Calculated properties

[r2SCAN meta-GGA] tetragonal GaAg₂SrS₄ (space group I4̄2m, No. 121): average Bader volume of Ag = 20.4 Å³, average Bader volume of Sr = 18.7 Å³, average Bader volume of Ga = 11.9 Å³, average Bader volume of S = 25.7 Å³
[r2SCAN meta-GGA] orthorhombic AlTi₂ (space group Cmcm, No. 63): average Bader volume of Ti = 14.4 Å³, average Bader volume of Al = 21.1 Å³
[r2SCAN meta-GGA] tetragonal IrVNb₂ (space group P4₂/mmc, No. 131): average Bader volume of Nb = 14.3 Å³, average Bader volume of V = 11.7 Å³, average Bader volume of Ir = 23.6 Å³
[r2SCAN meta-GGA] orthorhombic Rh₃Pr₂Ge₅ (space group Ibam, No. 72): average Bader volume of Pr = 19.8 Å³, average Bader volume of Rh = 19.5 Å³, average Bader volume of Ge = 17.4 Å³